First-principles data

Crystal  Symmetry  Case  Method  Energy relative to the unstrained cell [meV/atom]  Mean in-plane stress, positive in tension [GPa]
tetragonal SmB5C  P4mm, No. 99  (001) plane strained biaxially by +1%, remaining dimensions unchanged  SevenNet-l3i5 (machine-learned potential)  2.323  3.757